Computed values

At the r²SCAN+rVV10 level, a freestanding (110)-oriented monoclinic Hf0.5Zr0.5O2 (P21/c) thin film with a thickness of 12 cation layers (Hf and Zr in alternate planes, bare) (remark: not checked against measurements) shows a surface stress component parallel to the 5.27 Å lattice vector (positive = tensile) of -2.49 N/m, a surface stress perpendicular to the 5.27 Å cell edge (tensile positive) of 1.59 N/m and an unsigned shear surface stress along the cell's 5.27 Å side of 0.25 N/m.